Crystal	Space group	Method	Total magnetic moment per atom [μ_B/atom]
Bi2O6TiZn	I4mm	rev-vdW-DF2	0.00
LiLu2Pt	Fm-3m	r2SCAN	0.00
Ba2Rh	Fm-3m	PBE	0.00
ordered PdIn0.5Al0.5	P21	LDA	0.00
tetradymite-type Hf2PTe2	R-3m	r2SCAN	0.00
LaPt4In	F-43m	PBE	0.00
CdIr2Y2	Immm	r2SCAN	0.00
Ac4Pd7Rh6	Im-3m	r2SCAN	0.00